Computed values

compound; symmetry; system; method; result
LaYSbBi; R3m, rhombohedral; Zr_La, 14.3% Zr; HISS; near-Fermi-level density of states (DOS, window half-width ≈ 0.4 eV) 0.118 states/eV per atom
MoTiW₂Te₈; P3m1, trigonal; -; r2SCAN; near-Fermi-level density of states (DOS, window half-width ≈ 0.4 eV) 0.230 states/eV per atom
Sn₄AgPd₁₅; P4/mmm, tetragonal; -; r2SCAN+SOC; near-Fermi-level density of states (DOS, window half-width ≈ 0.4 eV) 0.596 states/eV per atom
PdPtSi; Pnma, orthorhombic; Ni_Pd, 1 in 8; HSE06; near-Fermi-level density of states (DOS, window half-width ≈ 0.4 eV) 0.143 states/eV per atom
Co₅Ir₃; I4/mmm, tetragonal; -; r2SCAN+rVV10; "near-Fermi-level density of states (DOS, window half-width ≈ 0.4 eV) 1.036 states/eV per atom; DOS spin polarization near EF -38.83 %; maximum local spin moment 2.075 Bohr magnetons"
AlIn₃Pd₄; R3, rhombohedral; neutral V_Al, 32-atom cell; HISS; near-Fermi-level density of states (DOS, window half-width ≈ 0.4 eV) 0.305 states/eV per atom
Rh₉Y₂Ca; C2/m, monoclinic; -; r2SCAN+D3(BJ)-ATM; near-Fermi-level density of states (DOS, window half-width ≈ 0.4 eV) 0.940 states/eV per atom
GaCu₂AuTe₄; I4̄2m, tetragonal; Zn_Ga, 1 in 4; LDA; near-Fermi-level density of states (DOS, window half-width ≈ 0.4 eV) 0.558 states/eV per atom
AuCu3Al2; I41/amd; -; HSE06; near-Fermi-level density of states (DOS, window half-width ≈ 0.4 eV) 0.188 states/eV per atom
Al₃CoTa₂; P6₃/mmc, hexagonal; neutral V_Co, 36-atom cell; r2SCAN; near-Fermi-level density of states (DOS, window half-width ≈ 0.4 eV) 0.675 states/eV per atom
Rh₇Mo; Fm3̄m, cubic; neutral Cᵢ, 32-atom cell; r2SCAN; near-Fermi-level density of states (DOS, window half-width ≈ 0.4 eV) 1.098 states/eV per atom
TaTi₃Ge₂Si₆; C222, orthorhombic; neutral Ta_Ti (next to 4 Ge and 6 Si), 48-atom cell; HSE06; near-Fermi-level density of states (DOS, window half-width ≈ 0.4 eV) 0.209 states/eV per atom